Calculated properties

formula & space group & case & experiment & functional & theoretical direct band gap [eV] \\
\hline
GeSnO4 & C2 & - & - & GW (G0W0@PBE) & 4.538 \\
rhombohedral BaO3Ti & - & uniaxially strained by +2% along [0001] & unstrained BaO3Ti (tetragonal, P4mm): smallest direct gap = 3.05 eV (single crystal, 298 K, from k^2 extrapolation, optical absorption edge) & GW (G0W0@LDA) & 5.010 \\